First-principles data

isolated neutral Sc–Tl diatomic system, head-on approach along the lowest potential curve found, at the stated c.m. energy / scalar-relativistic MP2 (remark: not checked against measurements; lacks spin-orbit coupling, which matters here) / distance of closest approach (at 1 eV): 2.262 Å / distance of closest approach (at 10 eV): 1.758 Å / distance of closest approach (at 30 eV): 1.471 Å / distance of closest approach (at 100 eV): 1.150 Å
isolated neutral Nb–La diatomic system, head-on approach along the lowest potential curve found, at the stated c.m. energy / scalar-relativistic r²SCAN (remark: not checked against measurements) / distance of closest approach (at 300 eV): 0.966 Å / distance of closest approach (at 1000 eV): 0.708 Å / distance of closest approach (at 3000 eV): 0.510 Å
an isolated pair of neutral K and Ge atoms, lowest electronic state found, head-on collision, by centre-of-mass energy / scalar-relativistic CCSD(T) (remark: not checked against measurements) / distance of closest approach (at 1000 eV): 0.523 Å / distance of closest approach (at 3000 eV): 0.3515 Å
an isolated pair of neutral Kr and Cs atoms, lowest electronic state found, head-on collision, by centre-of-mass energy / scalar-relativistic Hartree-Fock (remark: not checked against measurements) / distance of closest approach (at 1 eV): 2.889 Å / distance of closest approach (at 3 eV): 2.509 Å / distance of closest approach (at 10 eV): 2.091 Å / distance of closest approach (at 30 eV): 1.703 Å / distance of closest approach (at 100 eV): 1.293 Å / distance of closest approach (at 300 eV): 0.971 Å
isolated neutral Ca–Sc diatomic system, head-on approach along the lowest potential curve found, at the stated c.m. energy / scalar-relativistic Hartree-Fock (remark: not checked against measurements) / distance of closest approach (at 1000 eV): 0.4822 Å / distance of closest approach (at 3000 eV): 0.3169 Å
isolated neutral Be–Kr diatomic system, head-on approach along the lowest potential curve found, at the stated c.m. energy / scalar-relativistic CCSD(T) (remark: not checked against measurements) / distance of closest approach (at 1 eV): 2.254 Å / distance of closest approach (at 3 eV): 1.758 Å / distance of closest approach (at 10 eV): 1.376 Å / distance of closest approach (at 30 eV): 1.086 Å / distance of closest approach (at 100 eV): 0.773 Å / distance of closest approach (at 300 eV): 0.532 Å
isolated neutral Mn–Mo diatomic system, head-on approach along the lowest potential curve found, at the stated c.m. energy / scalar-relativistic PBE0 (remark: not checked against measurements) / distance of closest approach (at 1 eV): 1.852 Å / distance of closest approach (at 3 eV): 1.595 Å / distance of closest approach (at 10 eV): 1.392 Å / distance of closest approach (at 30 eV): 1.211 Å / distance of closest approach (at 100 eV): 0.991 Å / distance of closest approach (at 300 eV): 0.794 Å
an isolated pair of neutral C and Tl atoms, lowest electronic state found, head-on collision, by centre-of-mass energy / scalar-relativistic r²SCAN (remark: not checked against measurements; lacks spin-orbit coupling, which matters here) / distance of closest approach (at 1 eV): 1.631 Å / distance of closest approach (at 3 eV): 1.535 Å / distance of closest approach (at 10 eV): 1.354 Å / distance of closest approach (at 30 eV): 1.141 Å / distance of closest approach (at 100 eV): 0.887 Å
isolated neutral Mg–Cs diatomic system, head-on approach along the lowest potential curve found, at the stated c.m. energy / scalar-relativistic MP2 (remark: not checked against measurements) / distance of closest approach (at 1000 eV): 0.541 Å / distance of closest approach (at 3000 eV): 0.3618 Å
isolated neutral Cd–Tl diatomic system, head-on approach along the lowest potential curve found, at the stated c.m. energy / scalar-relativistic Hartree-Fock (remark: not checked against measurements; lacks spin-orbit coupling, which matters here) / distance of closest approach (at 1 eV): 2.499 Å / distance of closest approach (at 3 eV): 2.196 Å / distance of closest approach (at 10 eV): 1.870 Å / distance of closest approach (at 30 eV): 1.584 Å / distance of closest approach (at 100 eV): 1.292 Å
isolated neutral Br–Os diatomic system, head-on approach along the lowest potential curve found, at the stated c.m. energy / scalar-relativistic Hartree-Fock (remark: not checked against measurements; lacks spin-orbit coupling, which matters here) / distance of closest approach (at 1 eV): 1.965 Å / distance of closest approach (at 3 eV): 1.859 Å / distance of closest approach (at 10 eV): 1.668 Å / distance of closest approach (at 30 eV): 1.445 Å / distance of closest approach (at 100 eV): 1.174 Å
isolated neutral He–Cl diatomic system, head-on approach along the lowest potential curve found, at the stated c.m. energy / scalar-relativistic ωB97M-V (remark: not checked against measurements) / distance of closest approach (at 1 eV): 1.713 Å / distance of closest approach (at 3 eV): 1.405 Å / distance of closest approach (at 10 eV): 1.053 Å / distance of closest approach (at 30 eV): 0.760 Å / distance of closest approach (at 100 eV): 0.531 Å / distance of closest approach (at 300 eV): 0.3494 Å
isolated neutral H–Cu diatomic system, head-on approach along the lowest potential curve found, at the stated c.m. energy / scalar-relativistic PBE0 (remark: not checked against measurements) / distance of closest approach (at 1 eV): 0.986 Å / distance of closest approach (at 3 eV): 0.915 Å / distance of closest approach (at 10 eV): 0.773 Å / distance of closest approach (at 30 eV): 0.601 Å / distance of closest approach (at 100 eV): 0.4185 Å / distance of closest approach (at 300 eV): 0.2813 Å
an isolated pair of neutral F and Hg atoms, lowest electronic state found, head-on collision, by centre-of-mass energy / scalar-relativistic r²SCAN (remark: not checked against measurements) / distance of closest approach (at 1000 eV): 0.516 Å / distance of closest approach (at 3000 eV): 0.3503 Å
an isolated pair of neutral Cu and Xe atoms, lowest electronic state found, head-on collision, by centre-of-mass energy / scalar-relativistic PBE0 (remark: not checked against measurements) / distance of closest approach (at 1 eV): 2.151 Å / distance of closest approach (at 3 eV): 1.914 Å / distance of closest approach (at 10 eV): 1.643 Å / distance of closest approach (at 30 eV): 1.385 Å / distance of closest approach (at 100 eV): 1.107 Å / distance of closest approach (at 300 eV): 0.878 Å
isolated neutral Ga–Se diatomic system, head-on approach along the lowest potential curve found, at the stated c.m. energy / scalar-relativistic PBE0 (remark: not checked against measurements) / distance of closest approach (at 1000 eV): 0.588 Å / distance of closest approach (at 3000 eV): 0.4092 Å
an isolated pair of neutral Be atoms, lowest electronic state found, head-on collision, by centre-of-mass energy / scalar-relativistic PBE0 (remark: not checked against measurements) / distance of closest approach (at 1 eV): 1.652 Å / distance of closest approach (at 3 eV): 1.417 Å / distance of closest approach (at 10 eV): 1.054 Å / distance of closest approach (at 30 eV): 0.691 Å / distance of closest approach (at 100 eV): 0.4293 Å / distance of closest approach (at 300 eV): 0.2625 Å
an isolated pair of neutral He and F atoms, lowest electronic state found, head-on collision, by centre-of-mass energy / scalar-relativistic LDA (remark: not checked against measurements) / distance of closest approach (at 1 eV): 1.244 Å / distance of closest approach (at 3 eV): 1.053 Å / distance of closest approach (at 10 eV): 0.795 Å / distance of closest approach (at 30 eV): 0.556 Å / distance of closest approach (at 100 eV): 0.3801 Å / distance of closest approach (at 300 eV): 0.2481 Å
an isolated pair of neutral Na and Sc atoms, lowest electronic state found, head-on collision, by centre-of-mass energy / scalar-relativistic CCSD(T) (remark: not checked against measurements) / distance of closest approach (at 1 eV): 2.321 Å / distance of closest approach (at 3 eV): 1.870 Å / distance of closest approach (at 10 eV): 1.485 Å / distance of closest approach (at 30 eV): 1.190 Å / distance of closest approach (at 100 eV): 0.862 Å / distance of closest approach (at 300 eV): 0.609 Å
isolated neutral Ge–Nb diatomic system, head-on approach along the lowest potential curve found, at the stated c.m. energy / scalar-relativistic MP2 (remark: not checked against measurements) / distance of closest approach (at 1000 eV): 0.615 Å / distance of closest approach (at 3000 eV): 0.4385 Å
isolated neutral Mg–Kr diatomic system, head-on approach along the lowest potential curve found, at the stated c.m. energy / scalar-relativistic ωB97M-V (remark: not checked against measurements) / distance of closest approach (at 1 eV): 2.459 Å / distance of closest approach (at 3 eV): 2.028 Å / distance of closest approach (at 10 eV): 1.638 Å / distance of closest approach (at 30 eV): 1.318 Å / distance of closest approach (at 100 eV): 0.966 Å / distance of closest approach (at 300 eV): 0.709 Å
isolated neutral Br–Hf diatomic system, head-on approach along the lowest potential curve found, at the stated c.m. energy / scalar-relativistic ωB97M-V (remark: not checked against measurements; lacks spin-orbit coupling, which matters here) / distance of closest approach (at 1 eV): 1.866 Å / distance of closest approach (at 3 eV): 1.802 Å / distance of closest approach (at 10 eV): 1.654 Å / distance of closest approach (at 30 eV): 1.444 Å / distance of closest approach (at 100 eV): 1.164 Å
isolated neutral S–Mo diatomic system, head-on approach along the lowest potential curve found, at the stated c.m. energy / scalar-relativistic Hartree-Fock (remark: not checked against measurements) / distance of closest approach (at 1 eV): 1.849 Å / distance of closest approach (at 3 eV): 1.742 Å / distance of closest approach (at 10 eV): 1.545 Å / distance of closest approach (at 30 eV): 1.310 Å / distance of closest approach (at 100 eV): 1.035 Å / distance of closest approach (at 300 eV): 0.789 Å
isolated neutral Cr–Mn diatomic system, head-on approach along the lowest potential curve found, at the stated c.m. energy / scalar-relativistic ωB97M-V (remark: not checked against measurements) / distance of closest approach (at 1000 eV): 0.509 Å / distance of closest approach (at 3000 eV): 0.3456 Å
isolated neutral P–Kr diatomic system, head-on approach along the lowest potential curve found, at the stated c.m. energy / scalar-relativistic PBE0 (remark: not checked against measurements) / distance of closest approach (at 1 eV): 2.539 Å / distance of closest approach (at 3 eV): 1.984 Å / distance of closest approach (at 10 eV): 1.616 Å / distance of closest approach (at 30 eV): 1.336 Å / distance of closest approach (at 100 eV): 1.032 Å / distance of closest approach (at 300 eV): 0.750 Å
an isolated pair of neutral I and Pt atoms, lowest electronic state found, head-on collision, by centre-of-mass energy / scalar-relativistic ωB97M-V (remark: not checked against measurements; lacks spin-orbit coupling, which matters here) / distance of closest approach (at 1 eV): 1.950 Å / distance of closest approach (at 3 eV): 1.877 Å / distance of closest approach (at 10 eV): 1.726 Å / distance of closest approach (at 30 eV): 1.527 Å / distance of closest approach (at 100 eV): 1.270 Å
an isolated pair of neutral Ar and As atoms, lowest electronic state found, head-on collision, by centre-of-mass energy / scalar-relativistic MP2 (remark: not checked against measurements) / distance of closest approach (at 1000 eV): 0.523 Å
isolated neutral Li–F diatomic system, head-on approach along the lowest potential curve found, at the stated c.m. energy / scalar-relativistic PBE0 (remark: not checked against measurements) / distance of closest approach (at 1000 eV): 0.1642 Å / distance of closest approach (at 3000 eV): 0.0810 Å
isolated neutral Si–Ge diatomic system, head-on approach along the lowest potential curve found, at the stated c.m. energy / scalar-relativistic Hartree-Fock (remark: not checked against measurements) / distance of closest approach (at 1 eV): 1.815 Å / distance of closest approach (at 3 eV): 1.699 Å / distance of closest approach (at 10 eV): 1.477 Å / distance of closest approach (at 30 eV): 1.213 Å / distance of closest approach (at 100 eV): 0.916 Å / distance of closest approach (at 300 eV): 0.696 Å
an isolated pair of neutral He and Cu atoms, lowest electronic state found, head-on collision, by centre-of-mass energy / scalar-relativistic ωB97M-V (remark: not checked against measurements) / distance of closest approach (at 1 eV): 1.490 Å / distance of closest approach (at 3 eV): 1.217 Å / distance of closest approach (at 10 eV): 0.975 Å / distance of closest approach (at 30 eV): 0.764 Å / distance of closest approach (at 100 eV): 0.536 Å / distance of closest approach (at 300 eV): 0.364 Å
isolated neutral Mg–W diatomic system, head-on approach along the lowest potential curve found, at the stated c.m. energy / scalar-relativistic r²SCAN (remark: not checked against measurements) / distance of closest approach (at 300 eV): 0.764 Å / distance of closest approach (at 1000 eV): 0.540 Å / distance of closest approach (at 3000 eV): 0.3733 Å
isolated neutral Mg–Re diatomic system, head-on approach along the lowest potential curve found, at the stated c.m. energy / scalar-relativistic Hartree-Fock (remark: not checked against measurements) / distance of closest approach (at 300 eV): 0.772 Å / distance of closest approach (at 1000 eV): 0.544 Å / distance of closest approach (at 3000 eV): 0.3756 Å